compound	space group	system	method	remark	result	measured
PbCdCa	P6̄2m, no. 189	-	AM05	-	calculated band gap 0.00 eV	-
Co4GeSi3	R3	-	PBE	doubtful: it includes the strain energy of another functional's geometry	formation energy from the elements -0.48 eV atom⁻¹	-
Cd2ZnTe3	I-4m2	-	Stillinger-Weber (force field)	-	incompressibility 46 GPa	-
CuAgEu₂As₂	P6̄m2, no. 187	-	SCAN	-	maximum atom-resolved spin moment 6.621 Bohr magnetons	-
Ti₃ZrO₈	Cmmm, no. 65	-	GFN1-xTB (tight binding)	-	m_e* 1.58 m₀	-
Ge5Si	Imm2	+0.5% biaxial strain in the (001) plane	Tersoff (force field)	-	strain-induced change in total energy 0.527 meV atom⁻¹; average in-plane stress (tensile positive) 0.758 GPa	-
AuPt	P6̄m2, no. 187	-	EAM (force field)	-	cell volume per atom 16.1 Å^3/atom	-
NiPd₂CoGe₄	Pm, no. 6	-	LAK	-	density of states within about 0.2 eV of the Fermi energy 0.276 states/eV per atom	-
Ge₄SSe₂Te	Pm, no. 6	+3.38% shear strain between [100] and [010]	GW (G₀W₀@PBE)	-	calculated smallest direct gap 0.895 eV	-
3R-MoSe₂	-	+1.5% biaxial strain in the (0001) plane	r2SCAN+rVV10	-	m_e* 0.70 m₀	MoSe2 (P63/mmc): electron mass = 0.8 m_e (monolayer)
Pt4SiGe3	Pm	-	PBEsol	-	cell volume per atom 15.9 Å^3/atom	-
SiO₂	P6₂22, no. 180	+3% biaxial strain in the (0001) plane, other dimensions held	Tersoff (force field)	-	strain-induced change in total energy 18.11 meV atom⁻¹; average in-plane stress (tensile positive) 6.475 GPa	-
Cd₂SO	P4/mmm, no. 123	-0.5% biaxial strain in the (110) plane	PBE	-	strain-induced change in total energy 0.485 meV atom⁻¹; average in-plane stress (tensile positive) -0.894 GPa	-
In₂Ni₈Se	P4/mmm, no. 123	-	PET-OMat-S (machine-learned potential)	-	G_VRH 53.13 GPa; polycrystalline Young's modulus (Hill) 142.4 GPa; elastic stiffness constant C11 196.5 GPa; elastic stiffness constant C12 123.0 GPa; elastic stiffness constant C13 126.1 GPa; elastic stiffness constant C33 191.7 GPa	-
4H-ZnS	P63mc	started as P63mc	r2SCAN	-	lowest zone-center optical phonon frequency (negative if imaginary) 56.97 cm⁻¹; average ε_∞ 5.409; long-wavelength index of refraction (isotropic average) 2.326; n_e − n_o 0.012	ZnS (phase not stated): electronic permittivity = 5; ZnS (wurtzite, P63mc): size of the birefringence = 0.02; ZnS (zincblende, F-43m): refractive index = 2.25 (at 10600 nm)
Co₃Ir₂	Immm, no. 71	-	PBE	-	a 2.647 angstrom; b 3.649 angstrom; lattice parameter c 12.93 angstrom; density ρ 14.92 g/cm³; ⟨d_NN⟩ 2.471 angstrom; shortest Co–neighbor distance in the first coordination shell 2.386 angstrom	-